First-principles data

We ran r2SCAN+rVV10 on an isolated Ni adatom on clean β-Si₃N₄(0001) (remark: functionals disagree on its spin; the surface is metastable, as it has a lower form) and found that its nearest-neighbour distance to N at the saddle point for the most facile hop is 1.93 Å, its height above the topmost atom of the clean surface at the saddle point of the lowest-barrier hop is 0.38 Å, its net Bader charge at the saddle point of the lowest-energy hopping path is 0.67 e and its adatom spin moment magnitude (Hirshfeld) at the lowest-barrier hopping saddle point is 1.00 μB.